| Crystal | Space group | Case | Functional | Lowest optical phonon frequency at Γ (imaginary shown as negative) [cm^-1] |
|---|---|---|---|---|
| Sc2YN3 | Immm | +1% uniaxial strain along [100], other dimensions held | PBEsol | 125.3 |
| ZnHg2Se3 | C2 | - | PBE | 30.17 |